When YPdTl (P-62m) is calculated with SCAN, the calculated Eg is 0.0 eV. We ran r2SCAN+rVV10 on the lanthanum iridium rhodium germanide La2Ir3RhGe4 (P-4m2) (at 20 GPa) (remark: doubtful: the k-mesh, or the interpolation on it, may be too coarse) and found that its density of states within about 0.2 eV of the Fermi energy is 0.496 states/eV per atom. We ran LAK on the titanium tantalum oxide TiTaO4 (P2/c) and found that its net magnetization is 0.2 μB per atom. When the gold germanide Au2Ge3 (P6_3/mmc) is calculated with r2SCAN meta-GGA, the average volume per atom is 20 Å3/atom.